harmonic transition-state theory on optB88-vdW//rev-vdW-DF2 run on the reaction Ti(N(CH3)2)2N* + H* → Ti(N(CH3)2)N* + HN(CH3)2* on N/Ti-terminated TiN(100) (remark: the same calculation in rev-vdW-DF2 missed its lab check on barriers; the saddle is only one stage's, and another may be higher; DFT didn't follow the whole path) finished: common logarithm of the rate constant of the forward reaction in s⁻¹ per site, at 200 °C and unit coverages = -4.4, common logarithm of the rate constant of the forward reaction in s⁻¹ per site, at 300 °C and unit coverages = -1.2, common logarithm of the rate constant of the forward reaction in s⁻¹ per site, at 400 °C and unit coverages = 1.0, base-10 logarithm of the per-site reverse rate constant in s⁻¹ at 300 °C and unit coverages = 8.7
BEEF-vdW on rescaled rev-vdW-DF2 geometries run on one S atom filling a single Co vacancy 0.1 Å beneath the Co/Si-terminated (100) facet of CoSi, structural relaxation displaces sulfur from the site (remark: the same calculation in rev-vdW-DF2 missed its lab check on pure metals; metastable, as the impurity lies lower away from the site) finished: energy of segregation from the corresponding site 4.3 Å deep to this site (negative if favorable) = -4.62 eV
optB88-vdW//rev-vdW-DF2 run on reaction Rh(EtCp)(cod)* → Rh(cyclo[CCH2CH2CHCHCH2CH2CH])(EtCp)* + H* on Rh(211), cod: 1,5-cyclooctadiene (remark: this method puts whole depositions too far uphill) finished: reaction energy with each species adsorbed separately = -0.41 eV
r²SCAN+rVV10//rev-vdW-DF2 run on CH3C(CH)CH3 adsorbed on W(110) (remark: the same calculation in rev-vdW-DF2 missed its lab check) finished: reaction energy of formation from gaseous CH4 and gaseous H2 = 1.98 eV
ωB97M-V//ωB97X-D3(BJ) run on gas-phase dissociative electron attachment e⁻ + Co(acac)2 → Co(acac) + acac⁻, acac: acetylacetonato (remark: not checked against measurements) finished: thermochemical reaction threshold ΔE(0 K) = 1.84 eV
harmonic transition-state theory on optB88-vdW//rev-vdW-DF2 run on reaction Ta((CH3)3CN)(N(CH3)2)(NH3)* → Ta((CH3)3CN)(HN(CH3)2)(NH2)* on N-terminated ε-TaN(10-11) (remark: the same calculation in rev-vdW-DF2 missed its lab check on barriers) finished: 200 °C forward rate constant, log10(k/s⁻¹) = -2.3, 300 °C forward rate constant, log10(k/s⁻¹) = 0.4, 400 °C forward rate constant, log10(k/s⁻¹) = 2.2, base-10 logarithm of the reverse reaction rate constant in s⁻¹ at 300 °C = -0.7
HSE06 run on Ge dangling bond back-bonded to three Si atoms near the SiO2/relaxed Si0.75Ge0.25(001) interface, 0.5 Å into the Si0.75Ge0.25 from interface 2, total charge 0, reaction: Ge• + H2 → Ge-H + H (remark: one path at one site in one model; the end is hardly a minimum; this method missed its lab check) finished: reverse barrier = 0.01 eV, reaction energy, ΔE = 1.40 eV
PBEsol at r²SCAN's lattice run on C [Fd-3m], N on C's site, charge 0, C3v symmetry, atom: the defect's N, with 3 C as neighbours finished: Einstein frequency along the stiffest axis (all other atoms fixed) = 938 cm-1
r²SCAN+rVV10 run on methylated amorphous SiO2 (a model of SiOCH), with 2.8 Si-CH3 and 1.4 OH per nm², reaction O-H* + HfCl4 → O-HfCl3* + HCl at a full inhibitor layer of butylphosphonic acid (bound by BuPO3H2 + OH* → PC4H10O3* + H2O; 0.7 per nm²), 1.45 nm² cell (remark: not checked against measurements; one patch of a glass that a learned potential made; the slab may have a lower form) finished: TS energy relative to separated reactants = 0.22 eV, activation energy from the adsorbed state = 1.87 eV, ETS(inhibited) − ETS(uninhibited), each at its best site = 0.50 eV, reaction energy from the separated reactants to the adsorbed products = -0.06 eV, reaction energy between isolated reactants and isolated products = 0.31 eV
r²SCAN run on hexagonal ZnO (P63mc) with Si substituting for 6.25% of the Zn atoms (2.6×10²¹ cm⁻³), periodically repeated neutral dopants, lattice constants fixed at the undoped r2SCAN values, no SOC (remark: not checked against measurements; the Fermi level is uncertain) finished: EF − EC = 2.295 eV
r²SCAN molecular dynamics run on dimerized Si(100) (2×1) with a single H chemisorbed on every dimer atom, one impact of a neutral 50 eV Ar atom, incident along the normal, on a line that passes 1.92 Å from Si 1.2 Å below the top and 0.14 Å from Si 2.5 Å below the top, slab at 0 K, depths below the host's highest atom, negative above it (remark: one trajectory, not a mean) finished: potential energy change ΔV at 0.8 fs along the trajectory = -0.01 eV, potential energy change ΔV at 5 fs along the trajectory = 0.03 eV, potential energy change ΔV at 9.2 fs along the trajectory = 0.21 eV, potential energy change ΔV at 13.4 fs along the trajectory = 0.85 eV, potential energy change ΔV at 17.7 fs along the trajectory = 3.11 eV, potential energy change ΔV at 22.1 fs along the trajectory = 8.79 eV
r²SCAN+rVV10 run on GaN in the flat-layer P6_3/mmc-type hexagonal structure (planarity imposed), 4.17% of cation sites occupied by Y, stress-free, Ga46Y2N48 SQS supercell, one configuration finished: cell volume per cation = 22.62 Å^3, axial ratio = 1.412
RPBE run on the C54 TiSi2(001) / 4 atomic planes of hcp Ti(0001) / bcc Mo(110) junction, listed from the bottom up, matched at 7:19:21 surface cells, strained by up to 2.9%, each crystal's close-packed rows turned from the last one's by 11° then 0°, with a the shortest axis and c the longest (remark: the same calculation in r2SCAN missed its lab check; an idealized interface; a lower structure may exist) finished: work of adhesion (between the lower TiSi2 and the Ti) = 3.28 J/m², Wad (Ti/upper Mo) = 4.21 J/m^2
rev-vdW-DF2 run on SiI3OC(CH3)(CHC(CH3)(O))_ad → acac_ad + SiI3_ad on NiSi2(111) (Si termination), acac: acetylacetonate (remark: this method missed its lab check; only an estimate, as no saddle converged) finished: transition-state level on the energy profile, with the gas-phase reactant as zero = -1.27 eV
harmonic transition-state theory on RPBE//rev-vdW-DF2 run on fragmentation of surface-bound Mo(HI)(NH) into surface-bound Mo(NH) and HI on the (001) face of beta-Mo2N terminated by molybdenum and nitrogen finished: 200 °C forward rate constant, log10(k/s⁻¹) = 9.7, 300 °C forward rate constant, log10(k/s⁻¹) = 10.3, 400 °C forward rate constant, log10(k/s⁻¹) = 10.7
HSE06 on r²SCAN geometries run on low-density a-InGaZnO4 (ρ = 5.24 g/cm³), O atom (bonded to 1 In and 2 Ga at 1.85 to 2.11 Å), sample 8, generated by quenching, no defect introduced (remark: such values missed their lab check; a learned potential made the glass) finished: nuclear quadrupole coupling constant C_Q of ¹⁷O = 6.07 MHz
PBE0-D3(BJ) run on gaseous [Zn(iPr)2]2 finished: magnitude of the dipole moment = 0.10 D, energy of the highest occupied molecular orbital = -6.26 eV, calculated E_gap (HOMO-LUMO) = 5.59 eV, ZPE = 975.3 kJ/mol, standard molar entropy at 298 K = 669 J/(mol K), harmonic wavenumber of the most intense infrared absorption = 3003 cm-1
ωB97M-V//ωB97X-D3(BJ) run on O2CH⁻ + Rh(O2CH)2 fragmentation channel of gas-phase Rh(O2CH)3⁻ (remark: not checked against measurements) finished: reaction energy for dissociation at 0 K = 2.02 eV
r²SCAN run on amorphous In-Ga-Zn oxide (In:Ga:Zn = 2:2:1), O atom (bonded to 1 In, 2 Ga and 1 Zn; 3.31 Å from the defect) at interstitial H (charge -1; as H on metal; nearest metals Ga at 1.7 Å, Zn at 1.7 Å, In at 3.0 Å, Ga at 3.0 Å and In at 3.2 Å) (remark: such values missed their lab check; a learned potential made the glass; usually not the lowest form at this charge; includes a lasting rearrangement of the glass) finished: nuclear quadrupole coupling constant C_Q of ¹⁷O = 3.05 MHz, asymmetry parameter of the nuclear quadrupole interaction = 0.36
PBEsol (partly with r²SCAN force constants) + T-matrix and Boltzmann transport run on c-boron phosphide, point defect Al_B, uncharged defects, concentration 1×10^20 cm^-3 (remark: the same calculation in r2SCAN missed its lab check) finished: κph at room temperature for a 20 nm phonon-boundary scattering length = 26.3 W/(m K), κph at room temperature for a 100 nm phonon-boundary scattering length = 59.4 W/(m K), κph at room temperature for a 1000 nm phonon-boundary scattering length = 116 W/(m K)
r²SCAN-D4/SMD//B3LYP-D4 run on Ge-Ge scission by OH⁻(aq) (Ge model cluster: GeH(GeH3)(OH)-GeH3), 3 additional explicit water molecules, 1 M etchant, associative mechanism (remark: this method missed its lab check) finished: Gibbs free energy of the product complex relative to the separated reactants at 25 °C = 12.6 kJ/mol
ωB97M-V/C-PCM//B3LYP-D4 run on Ge-Ge bond cleavage by F⁻ in the germanium cluster model Ge(GeH3)(OH)2-GeH3 in water, 3 additional explicit water molecules, 1 M etchant, direct pathway without adduct formation (remark: this method missed its lab check; ωB97M-V's barriers for Ge and SiGe are far above those from measured etch rates) finished: largest free energy barrier at 25 °C measured from the reactants or any preceding minimum = 99.1 kJ/mol, log10 of the Eyring rate constant per bond (s⁻¹) at 25 °C and 1 M etchant = -4.6
ωB97X-D3(BJ) run on gaseous HfCl3(NSi2H6), name: trichloro(disilylamido)hafnium finished: widest Cl–Hf–N angle = 112 degrees
RPBE on rescaled r²SCAN geometries run on copper (Cu) [Fm-3m], Al_Cu–Cl_Cu defect pair, 108-site supercell, pair separation 4.46 Å, lattice-site separation 4.37 Å, 2 common host neighbors (remark: the same calculation in r2SCAN missed its lab check on indium's pairs in Cu and Ag) finished: binding energy of the complex (positive if association is favoured) = -0.001 eV
harmonic transition-state theory on RPBE//rev-vdW-DF2 run on Co(CH2CHCH2)(CO)2* → Co(CH2CHCH2)(CO)* + CO* on Si-terminated CoSi2(111) (remark: no saddle, as the path falls straight to the products) finished: 200 °C forward rate constant, log10(k/s⁻¹) = 10.3, 300 °C forward rate constant, log10(k/s⁻¹) = 10.8, 400 °C forward rate constant, log10(k/s⁻¹) = 11.1, base-10 logarithm of the per-site reverse rate constant in s⁻¹ at 300 °C and unit coverages = 0.2
LDA run on perovskite SrTiO3 with 1 Ti replaced by Zr in a supercell of 4 formula units, (110)-oriented film clamped to a SrRuO3 substrate lattice, P1 phase, pseudocubic axes with a ≤ b, monodomain at 0 K and fixed strain (remark: the same calculation in r2SCAN+rVV10 missed its lab check; for one orientation of the dopants; seems to include a switch that may be irreversible; the cell is polar, so this may be a frozen ferroelectric's response; r2SCAN+rVV10 missed a lab check of how strain shifts anatase's soft mode; omits the quantum motion that keeps real SrTiO3 non-polar) finished: electric-field-induced polarisation at 1 MV/cm along the softer of the two film-normal directions = 19.10 μC cm⁻², stored energy density at an out-of-plane field of 1 MV/cm in the softer direction = 3.81 J/cm³
rev-vdW-DF2 run on RuF* dissociation to Ru* and F* on Ru(0001) at a preadsorbed B coverage of 23.6 nm⁻², surface cell area 1.02 nm² (remark: this method missed its lab check on clean surfaces' barriers; the surface itself rearranges; the layer rearranges into a lower form than its reference; the layer has a lower arrangement that the search missed; the search may have missed a lower arrangement of the layer; only an estimate, as no saddle converged; the top lies below the separated reactants or products) finished: reverse activation barrier from the separately adsorbed products = 0.55 eV
PBEsol on r²SCAN+rVV10 geometries run on a shorted capacitor of polar (Pca21) Hf0.5Zr0.5O2 (001) between Ti-ended TiN(111) electrodes, 8 cation planes thick, ordered alloy, rock-salt TiN strained to fit the film, abrupt single-domain model, polarization counted from cubic fluorite, with 1/2 N added for each outermost cation at its top interface (remark: not checked against measurements; a band edge is near the Fermi level in r2SCAN+rVV10, so carriers may spill into the film; such voltages were far off in lab checks, mostly with the wrong sign) finished: top-minus-bottom electron barrier asymmetry at D = 0, expressed as a voltage = 0.11 V
LAK with a full core hole on r²SCAN geometries run on amorphous In-Ga-Zn-O (In:Ga:Zn = 1:1:4), O atom (neighbours Ga at 1.83 Å (which has 4 O), Zn at 1.92 Å (4 O), Zn at 1.98 Å (4 O)), quenched structure 2, no defects, broadening of 1 eV, energy axis shifted so the ZnO peak matches experiment (remark: such values missed their lab check; a learned potential made the glass) finished: O K-edge XANES onset energy at σ = 0.25 Mb = 532.24 eV, center of gravity of the O K-edge absorption from 528 to 548 eV = 538.41 eV, O K-edge XAS peak position (1st of 2 peaks) = 534.4 eV, hν at the 2nd of 2 O K-edge absorption maxima = 536.9 eV
HSE06 ΔSCF on r²SCAN geometries run on amorphous In-Ga-Zn oxide (In:Ga:Zn = 5:1:6), O atom (neighbours Zn at 1.93 Å (which has 3 O), Zn at 2.03 Å (4 O), In at 2.06 Å (4 O), Zn at 2.15 Å (4 O); 2.59 Å from the defect) at interstitial H (charge -1; as H on metal; nearest metals Zn at 1.7 Å, Zn at 1.7 Å, Zn at 1.8 Å, In at 2.9 Å and Zn at 3.3 Å) (remark: not checked against measurements; a learned potential made the glass; usually not the lowest form at this charge; includes a lasting rearrangement of the glass; without the cell's charged background, about 0.2 eV higher per unit of positive charge) finished: ΔBE(O 1s) relative to the O mean in the defect-free film = 0.23 eV
PBEsol on r²SCAN geometries run on interstitial Mo atom in organosilicate glass (SiCOH) with CH3:Si = 1:1, charge state q = +2, electron chemical potential at midgap, average over the cells' most stable sites (remark: not checked against measurements; the glass is a bond-switching model) finished: insertion energy relative to bulk Mo = 6.82 eV, E_sol (ref. free Mo atom) = -0.30 eV
LAK run on Na2In [C2221], relaxed using the r2SCAN functional, a the shortest axis and b the longest (remark: its Fermi surface is small, so slight doping could change this greatly) finished: areal ballistic conductance for transport normal to the (111) plane = 0.0342 ×10¹⁵ S/m²